DFT (r2SCAN) predicts that the Cl_i defect in dititanium nitride in P42/mnm, No. 136 (alternative low-energy configuration, Cl coordinated to 6 Ti and 2 N, 1.77 Å from the closest Ti site of the defect-free lattice) has a lowest of the three local vibrational mode energies of Cl (host atoms fixed) of 26 meV, a Cl vibrational energy ħω (middle of three modes, frozen host lattice) of 41 meV and a highest Cl vibrational frequency ħω in the rigid-lattice approximation of 59 meV.
DFT (r2SCAN) predicts that chlorine diffusing interstitially in Ni2Al3 in P-3m1, No. 164 (at the energy maximum along the (001) in-plane migration path, 1 Ni and 4 Al around Cl) has a lower vibrational energy ħω of Cl perpendicular to the migration path (host atoms fixed) of 24 meV and a vibrational quantum of Cl for the higher of two modes orthogonal to the reaction coordinate (rigid host) of 30 meV.